DFT results

At the LDA level, GeTeZn [P3m1, no. 156] shows an electronic DOS in a window of about ±0.2 eV centered on the Fermi energy of 0.355 states/eV per atom and a Fermi-surface average of vF of 8.152 10⁵ m/s.